{"compound": "diffusion of the pair of substitutional Mg and a vacancy on Al sites along the Σ5 (210)[001] symmetric tilt grain boundary in L12 Al3Sc", "method": "RPBE", "remark": "not checked against measurements", "defect formation energy at the boundary minus that of the same defect in bulk Al3Sc [eV]": -0.97}